formula, space group, case, method, electron work function [eV]
(110) tetragonal Mg-Zr-Mo compound MgZr₂Mo surface, "P4/mmm, no. 123", d_slab = 4.8 Å, DFT-LDA, 4.21